compound & space group & functional & result & experiment \\
\hline
LaMn16Rh15Si16 & Cm & r2SCAN meta-GGA & density 7.24 g/cm³; energy above competing phases 98 meV/atom; cohesive energy 5.05 eV/atom; states at Fermi level 0.33 per eV per atom & - \\
Be₂(BO₃)(OH)·H₂O & P1 & r²SCAN+rVV10 & density 2.09 g/cm³; energy above competing phases -1 meV/atom; cohesive energy 5.35 eV/atom & Be2(BO3)(OH)(H2O) (berborite): density = 2.05 g/cm³ \\